DFT results

L10 MnNi | PBEsol | formation energy 0.0 eV/atom
Ag₂PbSnCl₆ (R3, No. 146) | PBEsol | formation energy -0.8 eV/atom
Zn4SbPN6 (Cm) | HSE06 | formation energy -0.2 eV/atom
Hf₂TiVN₂ (Pm, No. 6) | revTPSS (remark: doubtful: it includes the strain energy of another functional's geometry) | formation energy -1.2 eV/atom
TiCu2 (P6/mmm) | r2SCAN | formation energy -0.1 eV/atom
Li₄CuNI₂ (Immm, No. 71) | MS0 | formation energy -0.8 eV/atom
AuCd₂AlSe₄ (I4̄2m, No. 121) | r2SCAN | formation energy -0.7 eV/atom
ordered Cd₀.₂Mg₀.₈S₀.₂Se₀.₈ (I4̄m2, No. 119) | vdW-DF-cx (remark: doubtful: it includes the strain energy of another functional's geometry) | formation energy -1.2 eV/atom
Li₃NbV₂Co₃Al₃ (Imm2, No. 44) | r2SCAN | formation energy -0.3 eV/atom
zinc tin nitride (R3̄m, No. 166) | RPA@r²SCAN | formation energy 0.1 eV/atom
ordered Bi₂Se₁.₅S₀.₅Te (Pm, No. 6) | HSE06+D3(BJ) | formation energy -0.3 eV/atom
InAlGaP3 (Cc) | LDA (remark: doubtful: it includes the strain energy of another functional's geometry) | formation energy -0.4 eV/atom
ordered CdS₀.₂₅Se₀.₅Te₀.₂₅ (R3m, No. 160) | MS1 | formation energy -0.6 eV/atom
TiWC (Cm) | r2SCAN | formation energy -0.5 eV/atom
RbLi2SbBr6 (R-3) | MS2 | formation energy -1.4 eV/atom
LaNiSiN (P4/nmm) | BEEF-vdW (remark: doubtful: it includes the strain energy of another functional's geometry) | formation energy -1.1 eV/atom